First-principles data

PBEsol run on BiKO6Ti2 (P4/mmm), at a pressure of 10 GPa finished: volume = 11.2 Å3/atom
r²SCAN run on Au4ClN (I-4m2) finished: volume = 18.6 Å3/atom